First-principles data

With r2SCAN+rVV10, we obtain for tetrakis(dimethylamido)hafnium adsorbed on a full inhibitor layer of acetylacetone (enol) (bound by Hacac + OH* → C5H7O2* + H2O; 3.1 per nm²), less one molecule per cell, on amorphous Ta2O5 with 4.7 OH per nm² (1.27 nm² cell) (remark: one patch of a glass that a learned potential made; the slab has a lower form) a shortest hafnium–oxygen distance, from the molecule to the surface of 2.57 Å, a precursor Hf height above the top non-hydrogen atom of the undisturbed layer of -1.3 Å and a net QTAIM (Bader) charge of the adsorbed species of 0.03 e.
With r2SCAN+rVV10, we obtain for HfCl4 adsorbed on hydroxylated (-111) surface of monoclinic ZrO₂, with 4.5 bridging OH groups per nm² (in-plane cell area 1.33 nm²) (remark: includes a rearrangement of the surface) a shortest hafnium–oxygen distance, from the molecule to the surface of 2.09 Å, a shortest chlorine–zirconium distance, from the molecule to the surface of 2.78 Å, a shortest chlorine–hydrogen distance, from the molecule to the surface of 2.09 Å, a maximum relative elongation of the molecule's Hf–Cl bonds on adsorption of 11 % and a net QTAIM (Bader) charge of the adsorbed species of -0.18 e.